{"compound": "monoclinic SnPb2S2I2", "space_group": "#12", "method": "SCAN+rVV10", "excess enthalpy over a mechanical mixture of C2/m Pb3S2I2 and C2/m Sn3S2I2 [meV per atom]": 8.082}